Computed values

1. Ga6P5N in P31m: PBE formation energy -0.36 eV per atom
2. cubic lutetium dihydride(1 1 1) slab, 8.7 Å thick film: PBE+D3 work function 3.08 eV
3. trigonal CGeSi$_6$ in P3m1: PBE density of states within about 0.4 eV of the Fermi level 0.104 states/eV per atom
4. trigonal WMoSSe$_3$ in P3m1, $\mathrm{v_{S}}^{×}$, 24 atoms per supercell, pure elements as reference: rVV10 formation energy 3.36 eV
5. tetragonal germanium disulfide in P4$_2$/nmc, two-dimensional crystal, number of layers: 2: PBE+D3(BJ) cleavage energy 0.32 J/m²
6. tetragonal GaBAs$_2$ in P$\bar{4}$m2: r²SCAN volume 18.0 Å³ per atom
7. rhombohedral In$_3$Al$_2$As$_2$Sb$_3$(11$\bar{2}$0) slab in R3m, 8.9 Å thick film: PBE ionization potential 4.85 eV
8. trigonal GaAlNAs in P3m1: PBEsol lattice constant a 3.567 Å, lattice constant c 5.984 Å
9. orthorhombic ordered Hf$_{0.5}$Zr$_{0.5}$O$_2$(1 0 0) slab in Pmmn, 7.1 Å thick film: HSE06@PBE calculated smallest direct gap 5.466 eV
10. orthorhombic GeSc$_2$Se$_2$Te$_2$(0 1 0) slab in Imm2, 8.5 Å thick film: PBEsol ionization potential 4.78 eV
11. rhombohedral ordered AlAs$_{0.5}$Sb$_{0.5}$(11$\bar{2}$0) slab in R3m, 6.3 Å thick film: HSE06 ionization potential 5.42 eV
12. orthorhombic ZrPtSi(0 0 1) slab in Pnma, 15.1 Å thick film: PW91 work function 3.91 eV